DFT results

Within r2SCAN ΔSCF on HSE06 geometries, a Si atom (bonded to 1 H at 1.47 Å, 2 Si at 2.34 to 2.35 Å and 1 Ge at 2.38 Å; bonded to the added H; 4.6 Å into the Si0.75Ge0.25 from the Si0.75Ge0.25/SiO2 interface at the channel's upper face) at a Si vacancy with added 4 H (charge 0; 3.0 Å into the Si0.75Ge0.25 from the Si0.75Ge0.25/SiO2 interface at the channel's upper face) in a stack of HfO2/SiO2 on Si0.75Ge0.25(001) strained to Si (remark: atoms' shifts narrowly missed their lab check; one small model of the interface; the alloy is an ordered stand-in; the frozen core made Si's shifts 12% too large in test molecules) is found to have a ΔBE(Si 2p) vs. the interior average of defect-free Si0.75Ge0.25 of -0.01 eV.

A Si atom (bonded to 3 O at 1.61 to 1.62 Å and 1 Si at 2.33 Å; 1.2 Å from the defect's centre; 5.7 Å into the amorphous SiO2 from the interface) at an O vacancy (charge 0; 5.8 Å into the amorphous SiO2 from the interface) in a stack of Hf0.5Zr0.5O2 (orthorhombic, (100) orientation) on SiO2 (amorphous) was studied in HSE06 ΔSCF (remark: atoms' shifts narrowly missed their lab check; one small model of the interface; the alloy is an ordered stand-in; the frozen core made Si's shifts 12% too large in test molecules), where its core-level shift (CLS) of Si 2p from its mean binding energy inside the pristine (defect-free) amorphous SiO2 equals -0.83 eV.

A Si atom (bonded to 3 Si at 2.35 to 2.39 Å and 1 As at 2.45 Å; bonded to the added As; 0.9 Å into the Si from the interface) at a Si dangling bond (backed by two O and one Si) with As in place of the Si (charge 0; 1.5 Å into the amorphous SiO2 from the interface) in a stack of SiO2 layer on the (110) surface of silicon was studied in r2SCAN ΔSCF on HSE06 geometries (remark: atoms' shifts narrowly missed their lab check; one small model of the interface; the frozen core made Si's shifts 12% too large in test molecules), where its Si 2p BE shift vs. the same atom without the defect equals 0.12 eV.

A Si atom (bonded to 3 O at 1.61 to 1.65 Å and 1 Si at 2.58 Å; 1.4 Å from the defect's centre; 3.4 Å into the amorphous SiO2 from the interface) at an O vacancy (charge 0; 3.1 Å into the amorphous SiO2 from the interface) in a stack of a-ZrO2-coated a-SiO2 was studied in r2SCAN ΔSCF on HSE06 geometries (remark: atoms' shifts narrowly missed their lab check; one small model of the interface; the frozen core made Si's shifts 12% too large in test molecules), where its core-level shift (CLS) of Si 2p from its mean binding energy inside the pristine (defect-free) amorphous SiO2 equals -0.45 eV.

A Si atom (bonded to 4 C at 1.73 to 1.95 Å; 2.8 Å from the defect's centre; 3.7 Å into the 4H-SiC from the interface at the Si face (0001) of 4H-SiC) at a Si vacancy (charge +2; 5.8 Å into the 4H-SiC from the interface at the Si face (0001) of 4H-SiC) in a stack of SiO2/4H-SiC (polar faces) was studied in r2SCAN ΔSCF on HSE06 geometries (remark: atoms' shifts narrowly missed their lab check; one small model of the interface; atoms move off their sites; the frozen core made Si's shifts 12% too large in test molecules), where its Si 2p binding energy shift with respect to the average in the interior of defect-free 4H-SiC equals 0.35 eV.

Within PBEsol ΔSCF on HSE06 geometries, a Si atom (bonded to 3 Si at 2.32 to 2.36 Å and 1 Ge at 2.39 Å; 3.9 Å from the defect's centre; 6.3 Å into the Si0.75Ge0.25 from the interface) at a Ge vacancy (charge -1; spin moment 1 μB; 6.3 Å into the Si0.75Ge0.25 from the interface) in a stack of SiO2 on Si0.75Ge0.25(001) biaxially strained to the Si lattice constant (remark: atoms' shifts narrowly missed their lab check; one small model of the interface; the alloy is an ordered stand-in; the mean of any spin-split line; the frozen core made Si's shifts 12% too large in test molecules) is found to have a Si 2p BE shift vs. the same atom without the defect of -0.51 eV.

Vanadium replacing Hf in HfSiO4 (hafnium(IV) silicate) [I41/amd, tetragonal] (charge +1, atom: Si with 4 O at 1.62 to 1.66 Å, 3.5 Å from the defect) was studied in PBEsol ΔSCF on r2SCAN geometries (remark: such values missed their lab check; the frozen core may make Si's shifts 10 to 20% too large), where its Si 2p XPS chemical shift relative to the defect-free host equals 0.37 eV.

Within r2SCAN ΔSCF, the (Mg_Hf–Si_Hf) defect complex in ordered Hf0.5Zr0.5O2 [Pc, monoclinic] (polar orthorhombic phase, Hf and Zr in alternate (001) planes, charge -2, atom: Si with 4 O at 1.60 to 1.69 Å and 1 Zr at 2.92 Å, part of the defect) (remark: such values missed their lab check; the frozen core may make Si's shifts 10 to 20% too large) is found to have a Si 2p XPS chemical shift vs. Si on the Hf site (q = 0) of -0.55 eV, an initial-state contribution to the Si 2p core-level shift relative to substitutional Si on the Hf site in charge state 0 of -0.56 eV and a final-state component of the Si 2p CLS (vs. Si_Hf with q = 0) of 0.01 eV.

A Si atom (bonded to 2 O at 1.59 to 1.60 Å and 2 N at 1.65 to 1.83 Å; 2.8 Å from the defect's centre; 3.9 Å into the amorphous Si2N2O from the interface) at an O vacancy (charge +2; 2.8 Å into the amorphous Si2N2O from the interface) in a stack of Si2N2O layer on the (001) surface of silicon was studied in HSE06 ΔSCF (remark: atoms' shifts narrowly missed their lab check; one small model of the interface; the frozen core made Si's shifts 12% too large in test molecules; includes this model's interface dipole), where its Si 2p core-level binding-energy shift ΔEB from the average peak position inside the pristine silicon equals 4.26 eV.

Within HSE06 ΔSCF, a Si atom (bonded to 2 Si at 2.33 to 2.34 Å and 1 Ge at 2.38 Å; 0.0 Å from the defect's centre; 0.7 Å into the Si0.5Ge0.5 from the interface) at a Si dangling bond (backed by two Si and one Ge, a model of the Pb1 centre) (charge -1; 0.7 Å into the Si0.5Ge0.5 from the interface) in a stack of SiO2 on Si0.5Ge0.5(001) biaxially strained to the Si lattice constant (remark: atoms' shifts narrowly missed their lab check; one small model of the interface; the alloy is an ordered stand-in; the frozen core made Si's shifts 12% too large in test molecules) is found to have a ΔBE(Si 2p) vs. the interior average of defect-free Si0.5Ge0.5 of -1.63 eV.

Within r2SCAN ΔSCF on HSE06 geometries, a Si atom (bonded to 3 Si at 2.34 to 2.35 Å and 1 Ge at 2.38 Å; 4.6 Å from the defect's centre; 7.7 Å into the Si0.5Ge0.5 from the other interface) at interstitial H (charge -1; 7.9 Å into the Si0.5Ge0.5 from the interface) in a stack of coherent epitaxial Si0.5Ge0.5 film on Si(001) (remark: atoms' shifts narrowly missed their lab check; one small model of the interface; the frozen core made Si's shifts 12% too large in test molecules) is found to have a ΔBE(Si 2p) vs. the interior average of defect-free Si0.5Ge0.5 of -0.27 eV.

Within PBEsol ΔSCF on r2SCAN geometries, interstitial Rh in 4H-SiC [P63mc] (4H polytype, charge -1, atom: Si with 4 C at 1.86 to 2.00 Å and 1 Rh at 2.29 Å, 2.3 Å from the defect) (remark: such values missed their lab check; the frozen core may make Si's shifts 10 to 20% too large) is found to have a Si 2p BE shift referenced to the same crystallographic site in the pristine host of -0.45 eV and a Si 2p core-level shift with respect to the site-averaged pristine bulk value of -0.43 eV.